Computed values

ZrN deposited on diamond(100)
functional: r2SCAN with HSE06 band edges
remark: this method failed its lab check
Ec − EF at the interface: 4.57 eV
EF − Ev at the interface: 0.73 eV

Mn3Ni on amorphous SiO2
functional: r²SCAN
remark: a learned potential made the glass
WF_eff: 4.271 eV
separated-electrode WF: 4.475 eV
unrelaxed W_sep: 0.902 J/m^2